TaSSe in P6$_3$mc
functional: vdW-DF-C09
electronic density of states near the Fermi level (within about 0.2 eV): 0.810 states/eV per atom

GeCrTe3 in R-3, sheet, 2 layers
functional: HSE06
E$_{vac}$ − E$_{VBM}$: 5.3 eV

Fe12Pt3Pd in I4/mmm
functional: r2SCAN
electronic density of states near the Fermi level (within about 0.4 eV): 0.838 states/eV per atom
spin polarisation near the Fermi level: -71.36 %
maximum atom-resolved spin moment: 3.021 μ_B

BiSbSeTe$_2$ in R3m, ultrathin sheet, thickness 1 layer
functional: PET-OMat-S (machine-learned potential)
remark: doubtful: it includes the strain energy of another functional's geometry
E$_f$: -0.2 eV atom⁻¹

hafnium titanium vanadium nitride (HfTiVN$_3$) in P3m1, Ti$_\text{Hf}^{0}$, 24-atom supercell, referenced to the pure elements
functional: PET-OMat-S (machine-learned potential)
formation enthalpy: 0.0 eV

InNbSe2Te2 in P2/m, No. 10, tellurium-site chlorine (ClTe), 1 out of 8
functional: PET-MAD-S 1.6 (machine-learned potential)
remark: doubtful: it includes the strain energy of another functional's geometry
ΔE$_{sub}$: -2.0 eV

litharge (PbO), ultrathin sheet, 2-layer stack
functional: LDA
electron affinity χ: 2.9 eV

SnO in Pmn21, sheet, 2 layers
functional: HSE06@PBE
theoretical E$_g$ (direct): 3.062 eV
measured: bulk SnO (P4/nmm): smallest direct gap 2.27 eV

(110) zincblende Sn$_{0.5}$Ge$_{0.5}$ surface, 4.3 Å film with H-terminated surfaces
functional: r2SCAN
electron affinity χ: 3.2 eV

(110) intermetallic TiW$_6$ surface in C2/m, slab thickness = 8.6 Å
functional: PBEsol
workfunction: 4.6 eV

(010) FeB-type HfSi surface, slab thickness = 7.5 Å
functional: rev-vdW-DF2
remark: doubtful: it includes the strain energy of another functional's geometry
surface energy: 2.2 J/m2

Ge2Si5C in Pm, neutral C vacancy, 32-atom cell, from the pure elements
functional: PET-MAD-S 1.6 (machine-learned potential)
formation enthalpy: -0.6 eV